Within DFT-r2SCAN, NpIrAl4Si2 (space group P4/mmm) is found to have a n(Al 3p) per atom summed over filled states of 2.0, a centre of gravity of the occupied Al 3p states with respect to the Fermi energy of -4.31 eV, a n(Si 3p) per atom summed over filled states of 2.9 and a centre of gravity of the occupied Si 3p states with respect to the Fermi energy of -4.03 eV.
La2Rh3AuSb4 (space group P-4m2) was studied in DFT-r2SCAN, where its mean interband ε″ (800–2500 nm) equals 25.
C11H17N3O4S (space group P-1) was studied in r2SCAN+rVV10, where its n(C 2p) per atom summed over filled states equals 2.6, its occupied C 2p band centre relative to the VBM equals -5.57 eV, its n(H 1s) per atom summed over filled states equals 0.6, its occupied H 1s band centre relative to the VBM equals -6.17 eV, its n(O 2p) per atom summed over filled states equals 4.4 and its occupied O 2p band centre relative to the VBM equals -4.72 eV.
Ca3AlP3 (space group Pnma) was studied in DFT-r2SCAN, where its first-neighbor distance r(Al–P) equals 2.40 angstrom and its first-neighbor distance r(Ca–P) equals 2.83 angstrom.